{"compound": "amorphous InGaZnO4 with 6.9 OH per nm²", "system": "reaction Mo(CO)6 → Mo(CO)5* + CO, 1.16 nm² cell", "method": "r2SCAN+rVV10", "remark": "one patch of a glass that a learned potential made; the slab has a lower form", "d_TS(Mo–O) of the bond formed in the reaction [Å]": 2.63, "Mo–C separation at the saddle point for the bond that breaks [Å]": 2.64, "lower bound on the imaginary frequency of the transition state [cm-1]": 130, "zero-point energy correction to the transition-state energy relative to the separated reactants [eV]": -0.02}
{"compound": "β-Si3N4(0001) with 6.0 OH and 6.0 NH per nm²", "system": "reaction Mo(MeCp)(CO)2(NO) → Mo(MeCp)(CO)(NO)* + CO (Mo(MeCp)(CO)2(NO) = dicarbonyl(methylcyclopentadienyl)(nitrosyl)molybdenum), 1.50 nm² cell", "method": "r2SCAN+rVV10", "remark": "the slab has a lower form", "d_TS(Mo–O) of the bond formed in the reaction [Å]": 2.37, "Mo–C separation at the saddle point for the bond that breaks [Å]": 2.68, "lower bound on the imaginary frequency of the transition state [cm-1]": 54}